DFT results

Calculations on Ir2BeSi [No. 123] with DFT (PBEsol) yield a shear modulus G of 111 GPa and a Young's modulus (Y) of 295 GPa.
With r2SCAN+rVV10, we obtain for Ti3TaN4 [Pm-3m] a calculated band gap Eg of 0.0 eV.
With r2SCAN meta-GGA, we obtain for Co2GaGe [P21] a shear modulus G of 100 GPa and a Young's modulus (Y) of 251 GPa.
With r2SCAN meta-GGA, we obtain for the HfCoP(101) surface [No. 62] (treated as non-magnetic) a workfunction of 3.6 eV.
Calculations on the MgSi2O5(111) surface [No. 15] with r2SCAN meta-GGA yield an ionization energy of 8.0 eV.
With r2SCAN meta-GGA, we obtain for NiPt2B [No. 62] an E_form of -0.2 eV atom⁻¹.
Calculations on the (010) surface of Ca3LaHf4O12 [Pm] with r2SCAN meta-GGA yield a surface energy of 1.2 J m⁻².
With r2SCAN meta-GGA, we obtain for the cation-ordered orthorhombic ZnTiN2(100) surface an adsorption energy of the undissociated CH4 molecule with the r²SCAN meta-GGA of -0.47 eV.
With r2SCAN meta-GGA, we obtain for SrAg2SiTe4 [No. 121] a crystal density of 5.62 g cm⁻³, an energy relative to the most stable decomposition products of 28 meV per atom and an atomisation energy per atom of 3.23 eV atom⁻¹.
Calculations on Ti3Mo2Tc2 [No. 139] with r2SCAN meta-GGA yield an E_form of -0.4 eV atom⁻¹.
Calculations on BaSr2O3 [Immm] with r2SCAN meta-GGA yield a magnetization M of 0.0 μB/atom.
With r2SCAN meta-GGA, we obtain for Ta3Co4Si4 [No. 71] a B0 of 244 GPa.